First-principles data

- ordered ZrSb0.5P0.5 (P63/mmc, #194), r2SCAN structure: LAK + Boltzmann transport with a constant mean free path (remark: the same calculation in r2SCAN missed its lab check) ordinary low-field Hall coefficient R_H for B ∥ a at 295 K (negative for electrons) -14.6 ×10⁻¹⁰ m³/C, 295 K low-field ordinary Hall coefficient (B along c, electrons negative, holes positive) -6.50 ×10⁻¹⁰ m³/C, ordinary Hall coefficient R_0 in the weak-field limit at 295 K, averaged over directions (negative for electron-like carriers) -11.9 ×10⁻¹⁰ m³/C
- gas-phase dissociative electron attachment e⁻ + Mo(NtBu)2(NH2) → Mo(NtBu)(NH2)⁻ + NtBu: r²SCAN-D4//ωB97X-D3(BJ) (remark: not checked against measurements) 0 K thermochemical threshold energy 4.18 eV
- clean cubic TaN(100) in a distorted geometry, surface Ta atom (bonded to 5 N, and to F of the adsorbate; 0.5 Å below the adsorbate-free surface's top heavy atom; one of 4 alike) beside reacted SF6 (split into F2S (on Ta) and 4 × F (on Ta)), coverage 0.65 per nm²: PBEsol ΔSCF on r²SCAN+rVV10 geometries (remark: its lab check passed, but had no case like this; the thin slab distorts; the surface is metastable, as it has a lower form; the slab is probably too thin, so it may be 0.4 eV off; its calibration, in a metal, may not carry over; other products may be lower) BE(Ta 4f7/2) relative to the Fermi edge with single-line experimental calibration 24.10 eV
- gaseous C4H4N (SMILES C1=C[N]C=C1): ωB97M-V//ωB97X-D3(BJ) (remark: not checked against measurements) adiabatic electron affinity (AEA) 2.09 eV
- monoclinic Hf0.5Zr0.5O2, space group P21/c, with Sc on 3.12% and P on 3.12% of cation sites, stress-free, one quasi-random Hf15Zr15ScPO64 cell: r2SCAN meta-GGA average low-frequency dielectric constant at constant strain 19.1, minimum principal value of the static relative permittivity tensor at fixed strain 16.2, intermediate principal static dielectric constant at constant strain 19.8, largest eigenvalue of the static dielectric tensor at fixed strain 21.2
- the transition state of the gas-phase oxidative addition Rh(CH2CHCH2)(CO)2 + SiH2Cl2 → RhH(CH2CHCH2)(SiHCl2)(CO)2, singlet path: ωB97X-D3(BJ) unsigned imaginary frequency ν_i 45 cm^-1, net Hirshfeld charge on the first reactant moiety 0.20 e
- gas-phase reaction PH2F → PH2 + F: r²SCAN-D4//PBE0-D3(BJ) enthalpy of bond dissociation at 298 K 449.7 kJ mol⁻¹
- the aqueous oxidation of the Si-Si bond of SiH(OSiH3)(SiH3)-SiH3 (a cluster model of silicon's native oxide) by HO2⁻, 3 further explicit waters, etchant at 1 mol/L, multistep oxidation: ωB97M-V/SMD//B3LYP-D4 (remark: this method missed its lab check) ΔE_elec of the reactant complex vs. separated reactants -26.7 kJ mol⁻¹, relative electronic energy of TS1 (Si–O bond forming, separated reactants = 0) -36.2 kJ mol⁻¹, electronic energy of the adduct intermediate relative to the separated reactants -73.0 kJ mol⁻¹, electronic energy of the second transition state relative to the separated reactants (Si-O forms, Si-Si breaks, O-O breaks and H transfer) -50.1 kJ/mol, relative electronic energy of the product complex (separated reactants set to zero) -593.0 kJ mol⁻¹
- HfF4 (100) with one HfF4 unit added, reaction Hf* + 4 F* + H2(g) → HfHF3(g) + HF(g) at the added Hf atom (originally bonded to 6 F), 1.52 nm² cell: ωB97M-V//r²SCAN+rVV10 (remark: r2SCAN+rVV10 missed its lab check on which materials etch) overall reaction energy per removed atom 4.16 eV
- low quartz (silicon(IV) oxide), Hf–H complex (Hf_Si–H_i), charge 0, spin 1/2, about C1 symmetry, nucleus: O with 1 Si at 1.60 Å and 1 Hf at 1.93 Å, 2.43 Å from the atom with the most spin: PBEsol on HSE06 geometries (remark: this charge is never the stable one) isotropic hyperfine interaction with the oxygen-17 nucleus -7.39 MHz, anisotropic ¹⁷O hyperfine coupling constant b (A∥ = a + 2b) -7.49 MHz, ¹⁷O quadrupolar coupling constant C_Q -2.57 MHz, N↑ − N↓ in the atom's Voronoi cell 0.043 electrons
- gas-phase reaction ZnH(NEt2) → Zn(NEt2) + H: PBE0-D3(BJ) reactant Zn-H distance to the leaving group 1.505 angstrom, Wiberg-Mayer bond order to the leaving group (total) 0.63, relaxed bond force constant k_relaxed for the bond that dissociates 236 N/m, QTAIM charge of the leaving ligand in the reactant -0.33 e, non-ZPE-corrected dissociation energy to fragments in their unrelaxed geometries 347 kJ mol⁻¹
- coincidence interface of Cu(111) with Ti-terminated TiN(111), matched at 4:3 surface cells, rotated by 30°, TiN strained by -2.4% and -2.4%: RPBE (remark: the same calculation in r2SCAN missed its lab check; an idealized interface) adhesion energy 2.97 J/m^2
- 2×1 reconstruction of the clean Si(001) surface, reaction PH3(g) → PH2* + H* (dissociative adsorption; PH2 goes to the Si atom and H to the C atom) at the two atoms of one dimer (bare Si and bare C), 2.36 nm² cell: r²SCAN+rVV10 (remark: not checked against measurements; the adsorbed state is at another site) adsorption energy before reaction, E(adsorbed) − E(separated) -1.29 eV
- clean W(110), bis(cyclopentadienyl)dihydridomolybdenum adsorbed on a full inhibitor layer of acetic acid (bound by AcOH → C2H3O2* + ½ H2; 7.4 per nm²), less one molecule per cell,, 1.48 nm² cell: r²SCAN+rVV10 (remark: not checked against measurements) energy of molecular adsorption, with negative values meaning bound -0.44 eV
- bare (0001) surface of α-Al2O3, surface O atom (bonded to 2 Al, and to Si of the adsorbate; 0.2 Å above the adsorbate-free surface's top heavy atom) beside intact adsorbed SiH2I2, coverage 0.73 per nm²: r²SCAN+rVV10 (remark: at best metastable, as a reacted form is lower) min. O-Al bond distance 1.82 angstrom, maximum O–Al bond length 1.95 angstrom, bond length between surface O and adsorbate Si 1.69 angstrom
- gaseous GeF2: ωB97M-V//PBE0-D3(BJ) ground-state multiplicity 1